Compound  Space group  Functional  Bulk modulus B<sub>0</sub> [GPa]
orthorhombic B<sub>2</sub>Ru<sub>2</sub>Th  Fddd  r²SCAN  202